Computed values

At the transition-state theory on HSE06-D3(BJ)//r2SCAN+rVV10 level, the reaction Ga(C2H5)3(g) + NH2* → NH(Ga(C2H5)2)* + C2H6(g) (exchange with a surface group; the two bonds swap partners) at a surface Al atom on otherwise H-covered AlN(0001) (H on three top atoms in four, a neighbouring Al bears H, 1.00 nm² cell) (remark: not checked against measurements; a higher saddle may lie on the way; a lower path may exist; the saddle covers only a later part of the step; the saddle may be that of another motion; the surface rearranged as it relaxed) shows a log10 k (s⁻¹) for barrier crossing starting from an intermediate, 1100 °C of 8.8, a log10 k (s⁻¹) for barrier crossing starting from an intermediate, 1350 °C of 9.5 and a log10 k (s⁻¹) for barrier crossing starting from an intermediate, 1600 °C of 10.0.